DFT results

| Formula | System | Method | Remark | Result |
|---|---|---|---|---|
| bixbyite Dy₂O₃ | Sb-for-Dy substitution (Sb(Dy)), on the 8a site with 6 O neighbours at a mean 2.28 Å | r²SCAN | - | Bader charge of the Sb atom in charge state +2 3.01 e; Bader charge of the Sb atom in charge state 0 1.92 e; Bader charge of the Sb atom in charge state -2 0.71 e |
| 1T-HfS₂ | Sb-for-Hf substitution (Sb(Hf)) | r2SCAN+rVV10 | this charge state isn't settled | Bader charge of the Sb atom in charge state +1 1.76 e; Bader charge of the Sb atom in charge state -1 1.38 e |